Computed values

Q: What does DFT-PBEsol give for AgCuHgGeSe4 (I-4)?
A: The calculated E<sub>LUMO</sub> − E<sub>HOMO</sub> is 0.000 eV.

Q: What does SOGGA give for tetragonal ordered HgS<sub>0.25</sub>Te<sub>0.75</sub> (P-4m2, No. 115)?
A: The calculated E<sub>LUMO</sub> − E<sub>HOMO</sub> is 0.000 eV.

Q: What does DFT (LDA) give for orthorhombic AgCuS (Cmcm, No. 63)?
A: The calculated E<sub>LUMO</sub> − E<sub>HOMO</sub> is 0.096 eV.

Q: What does DFT-PBEsol give for I substituting for Te in Cd4MnSe4Te (I-4) (1 in 4) (remark: doubtful: the moment doesn't fit the electron count, so bands are partly filled on this k-mesh)?
A: The calculated E<sub>LUMO</sub> − E<sub>HOMO</sub> is 0.000 eV and the calculated largest gap near E<sub>F</sub> is 0.372 eV.

Q: What does DFT (r2SCAN) give for a neutral Te-on-Cd antisite in Cd2HgSTe2 (I-4m2) (30-atom cell)?
A: The calculated E<sub>LUMO</sub> − E<sub>HOMO</sub> is 0.000 eV.

Task: estimate the DFT-PBEsol result for lutetium replacing tin in stannite Cu2HgSnTe4 (substituted fraction x = 1/4).
Answer: calculated E<sub>LUMO</sub> − E<sub>HOMO</sub> 0.000 eV

Task: estimate the DD-r²SCANH result for I<sub>C</sub> (q = 0) in monoclinic Ba<sub>2</sub>CN<sub>2</sub>I<sub>2</sub> (C2/m, No. 12) (28-site supercell).
Answer: calculated E<sub>LUMO</sub> − E<sub>HOMO</sub> 3.004 eV, net spin magnetization integrated over the cell 1 μB and maximum local spin moment 0.333 μB

Q: What does hybrid DFT (HSE06) give for a neutral In interstitial in In6P2AsSb3 (Pmm2) (24-atom cell)?
A: The calculated E<sub>LUMO</sub> − E<sub>HOMO</sub> is 0.000 eV.